compound & symmetry & system & functional & remark & mean electron effective mass [m_e] \\
\hline
Cs2NaAlI6 & P-3m1 & - & PBEsol & - & 0.47 \\
BaIn2O4 & P2_1/m & (100) in-plane biaxial strain of +1.6% & PBEsol & - & 0.32 \\
Li2CaGeSe4 & I-42m & - & AM05 & - & 0.37 \\
MgIn2Se2Te2 & C2 & (001) in-plane biaxial strain of -1.2% & r²SCAN & - & 0.19 \\
C9H7N3OS & P-1 & - & rVV10 & doubtful & 6.45 \\
InGa7Se5S3 & P3m1 & -1.5% biaxial strain in the (0001) plane & r2SCAN+D3(BJ) & - & 0.59 \\
Sr3Ca3HfO8 & C2/m & ε = +2% along [001], all other strain components zero & PBEsol & - & 0.67 \\
CsMnBr3 & P63/mmc & -2% biaxial strain in the (0001) plane & PBEsol & not the ground state & 1.28 \\